Simulation summary

[CCSD(T)//PBE0-D3(BJ)] gas-phase reaction Al(dmap)Cl2 → Al(CH3NCH2CH(CH3)O)Cl2 + CH3, dmap: 1-dimethylamino-2-propoxide (remark: not checked against measurements): ΔH_298K of reaction = 336.8 kJ/mol
[r2SCAN-D4//PBE0-D3(BJ)] gas-phase reaction Ti(N(CH3)2)2Cl2 → Ti(N(CH3)2)Cl2 + N(CH3)2 (remark: not checked against measurements): ΔH_298K of reaction = 311.7 kJ/mol
[ωB97M-V//PBE0-D3(BJ)] gas-phase reaction In(NEtMe) → InH + MeN=CHMe (remark: not checked against measurements): ΔH_298K for the reaction = 123.1 kJ/mol, Gibbs free energy change of the reaction at 298 K and 1 bar = 80 kJ/mol, Gibbs free energy change of the reaction at 500 K and 1 bar = 50 kJ/mol, Gibbs free energy change of the reaction at 700 K and 1 bar = 19 kJ/mol
[PBE0-D3(BJ)] gas-phase reaction Si(iPr)Cl3 → SiHCl3 + propene (remark: not checked against measurements): ΔH_298K for the reaction = 147.9 kJ/mol, reaction entropy at a temperature of 298 K and a pressure of 1 bar = 169 J/(mol K)
[RPBE//PBE0-D3(BJ)] the gas-phase reaction AlH2(CH3) → AlH2 + CH3 (remark: not checked against measurements): ΔH_298K of reaction = 308.8 kJ/mol
[r2SCAN+rVV10//PBE0-D3(BJ)] gas-phase reaction CH3CHO → CH3 + HCO: ΔH_298K of reaction = 331.6 kJ/mol
[ωB97M(2)//PBE0-D3(BJ)] gas-phase reaction ZnMe(OMe) → ZnHMe + HCHO (remark: not checked against measurements): ΔH_298K for the reaction = 123.9 kJ/mol
[r2SCAN+rVV10//PBE0-D3(BJ)] gas-phase reaction CH3C(O)NCH2 → CH2NCO + CH3: ΔH_298K of reaction = 245.4 kJ/mol